{"compound": "CHCH(C)O* → CHCHO* + C* on Rh(211)", "method": "r2SCAN+rVV10//rev-vdW-DF2", "remark": "the same calculation in rev-vdW-DF2 missed its lab check; the slab's lower magnetic state isn't used", "activation energy from the adsorbed reactant [eV]": 0.41}
{"compound": "surface decomposition of SiHN(CH3)2* to SiN(CH3)2* + H* on the Si termination of TaSi2(10-12)", "method": "rev-vdW-DF2", "remark": "this method missed its lab check", "activation energy from the adsorbed reactant [eV]": 0.20}
{"compound": "CH2NH* → CH2N* + H* step on the Ni-terminated δ-Ni2Si(100) slab (axes b < a < c)", "method": "RPBE//rev-vdW-DF2", "activation energy from the adsorbed reactant [eV]": 1.38, "transition-state energy relative to the gas-phase reactant [eV]": 0.57}
{"compound": "the reaction Al(iPr-amd)(CH3)* → Al(CH3)* + iPr-amd* on Al/Ni-terminated NiAl(110)", "system": "iPr-amd: N,N'-diisopropylacetamidinate", "method": "rev-vdW-DF2", "remark": "this method missed its lab check; DFT didn't follow the whole path", "activation energy from the adsorbed reactant [eV]": 0.83}
{"compound": "CH2C(C)CC* → CH2CCC* + C* on Ru(0001)", "method": "r2SCAN+rVV10//rev-vdW-DF2", "remark": "the same calculation in rev-vdW-DF2 missed its lab check", "activation energy from the adsorbed reactant [eV]": 1.39}
{"compound": "bond-breaking step that turns adsorbed CHCCH into adsorbed CHCC plus hydrogen adatom on Co/Si-terminated CoSi2(110)", "method": "RPBE//rev-vdW-DF2", "activation energy from the adsorbed reactant [eV]": 0.97}
{"compound": "the reaction PO* → O* + P* on Si-terminated Mo3Si(110)", "method": "optB88-vdW//rev-vdW-DF2", "remark": "the same calculation in rev-vdW-DF2 missed its lab check; the saddle has no imaginary mode on a rigid slab", "activation energy from the adsorbed reactant [eV]": 0.18}
{"compound": "bond-breaking step that turns adsorbed CH3OH into adsorbed CH2OH plus hydrogen adatom on N/Ti-terminated TiN(100)", "method": "r2SCAN+rVV10//rev-vdW-DF2", "remark": "the same calculation in rev-vdW-DF2 missed its lab check", "activation energy from the adsorbed reactant [eV]": 1.53, "transition-state energy relative to the gas-phase reactant [eV]": 0.69}